{"compound": "CoPd3 (111)", "space_group": "Pm-3m, #221", "method": "r2SCAN", "molecular H2O adsorption energy (DFT, r2SCAN) [eV]": -0.57}